formula	case	method	remark	formation energy of substitutional S on the Ti site relative to H₂S(g) − H₂(g) and Ti(s) [eV]
S in place of one Ti atom 4.5 Å below the Si-terminated C49-TiSi2(021) surface	axes a < c < b, S relaxes off the site	r2SCAN+rVV10 on rescaled rev-vdW-DF2 geometries	the same calculation in rev-vdW-DF2 missed its lab check on pure metals; the real surface would probably be partly covered by its own adatoms; metastable, as a structure with a displaced host atom lies lower	4.21